Calculated properties

a single Y adatom on bare NiSi(010), in the setting Pnma, whose b is the shortest axis; r2SCAN+rVV10 (remark: the adatom is metastable, as it's lower once it enters or rearranges the surface; the thin slab distorts; the surface is metastable, as it has a lower form); adatom–Ni bond length (shortest) at the most stable site: 2.63 Å; elevation above the unadsorbed surface's outermost atom at the energetically lowest site: 1.41 Å; net Bader charge at the lowest-energy adsorption site: 1.60 e; absolute Hirshfeld spin moment of the adatom at its most stable site: 0.00 μB